Calculated properties

[LDA on rescaled PBEsol geometries] Ta (Im-3m, no. 229), (5 4 -1) surface plane, off-cut from (110), not reconstructed (remark: not checked against measurements): work function = 4.64 eV